DFT results

| Formula | Space group | Functional | Remark | Highest-frequency Γ mode without LO–TO splitting [cm-1] |
|---|---|---|---|---|
| rhombohedral ordered BaS0.25Se0.75 | R-3m | PET-MAD-S 1.6 (machine-learned potential) | without LO-TO splitting | 218 |